When SiH2Cl on Si-terminated NbSi2(10-12) with 6.5 Br atoms per nm² preadsorbed (simulation cell of 1.53 nm² in the surface plane) is calculated with rev-vdW-DF2 (remark: the surface itself rearranges), the nearest-neighbour Si_ads–Nb_surf distance is 2.69 Å, the shortest adsorbate-surface Si-Si bond length is 2.80 Å, the nearest-neighbour H_ads–Nb_surf distance is 1.87 Å, the largest Si-H bond length inside the adsorbate is 1.69 Å and the Si–Cl bond length in the adsorbate is 2.12 Å.